{"formula": "Mg6CoO8", "sg": "Fm-3m, No. 225", "xc": "r²SCAN+U", "formation energy [eV/atom]": -2.65}
{"formula": "SrCaZnP2", "sg": "Cmc2_1, No. 36", "xc": "DFT-r2SCAN", "largest longitudinal e [C/m²]": 1.09, "largest longitudinal d [pC/N]": 27.8, "largest shear d [pC/N]": 37.2, "size of hydrostatic d [pC/N]": 8.4, "largest longitudinal g [mV m/N]": 148, "largest thickness coupling k2 [%]": 11.0}
{"formula": "TiGe2O6", "sg": "C2/c, No. 15", "xc": "DFT-r2SCAN", "rms displacement at 298 K (Ti, a) [Å]": 0.070, "rms displacement at 298 K (Ti, b) [Å]": 0.071, "rms displacement at 298 K (Ti, c) [Å]": 0.077, "rms displacement at 298 K (Ge, a) [Å]": 0.072, "rms displacement at 298 K (Ge, b) [Å]": 0.091, "rms displacement at 298 K (Ge, c) [Å]": 0.072}
{"formula": "CsCl-type ScAg", "xc": "DFT-r2SCAN", "mean phonon frequency (Sc) [cm-1]": 172, "mean phonon frequency (Ag) [cm-1]": 77}
{"formula": "SrTi(BO3)2", "sg": "R-3, No. 148", "case": "holes", "xc": "r²SCAN with spin–orbit coupling", "Seebeck coefficient at 900 K (doping 1e+18 per cm³) [μV/K]": 850, "Seebeck coefficient at 900 K (doping 1e+19 per cm³) [μV/K]": 652, "Seebeck coefficient at 900 K (doping 1e+20 per cm³) [μV/K]": 454, "Seebeck coefficient at 900 K (doping 1e+21 per cm³) [μV/K]": 256}
{"formula": "MgCd2ZnTe4", "sg": "I-4, No. 82", "xc": "r²SCAN and r²SCAN+rVV10", "remark": "signs depend on the cell's orientation", "ions' part of the Pockels coefficient (r63) [pm/V]": 0.69, "ions' part of the Pockels coefficient (r41) [pm/V]": 0.42, "ions' part of the Pockels coefficient (r51) [pm/V]": 0.03, "ions' part of the Pockels coefficient (r13) [pm/V]": 0.00}
{"formula": "Cs(O2)4", "sg": "C2/m", "xc": "DFT-r2SCAN", "remark": "without LO-TO splitting", "highest zone-center phonon [cm-1]": 1514}
{"formula": "Cu2O(SeO3)-II", "xc": "r²SCAN and HSE06", "strongest infrared line [cm-1]": 721, "strongest infrared line's intensity [km/mol]": 541, "total infrared intensity [km/mol]": 2917, "highest polar longitudinal frequency [cm-1]": 814}
{"formula": "FePd8", "sg": "I4/mmm, No. 139", "xc": "DFT-PBEsol", "electron phonon coupling lambda (carriers by spin, minority)": 0.35, "transport electron phonon coupling (carriers by spin, minority)": 0.39}
{"formula": "NiP2S6", "sg": "C2, No. 5", "xc": "r²SCAN+rVV10", "highest phonon frequency [cm-1]": 588, "highest longitudinal phonon frequency at gamma [cm-1]": 588, "mean phonon frequency [cm-1]": 278, "Debye temperature of the mean phonon frequency [K]": 534, "widest phonon gap [cm-1]": 98, "zero point energy [meV/atom]": 51.8}
{"formula": "AgSnO(AsO4)", "sg": "C2/c", "xc": "DFT-r2SCAN", "volume [Å³/atom]": 13.1}
{"formula": "HfV4S8", "sg": "P63/mmc", "xc": "DFT-r2SCAN", "highest phonon frequency [cm-1]": 446, "mean phonon frequency [cm-1]": 265, "Debye temperature of the mean phonon frequency [K]": 509, "widest phonon gap [cm-1]": 0, "zero point energy [meV/atom]": 49.3, "isochoric specific heat at 298 K [J/(g K)]": 0.438}